Simulation summary

A pair made of Ga incorporated on the Zr sublattice and N incorporated on the O sublattice (Ga<sub>Zr</sub>–N<sub>O</sub>) in m-ZrO<sub>2</sub> (charge +1, spin 1/2, on the O site with 3 Zr at a mean 2.09 Å, about C1 symmetry, nucleus: Zr with 7 O at 2.01 to 2.38 Å and 1 N at 2.95 Å, 2.95 Å from the atom with the most spin) was studied in PBEsol on HSE06 geometries (remark: this charge is never the stable one; the isotropic part lacks core polarization), where its Zr-91 spin-dipolar hyperfine constant A<sub>dip</sub> (A∥ = A<sub>iso</sub> + 2A_dip) equals -2.33 MHz.